Hartree-Fock predicts that AgNi2GaF8 (space group Cmmm) has a maximum atom-resolved spin moment of 1.919 Bohr magnetons.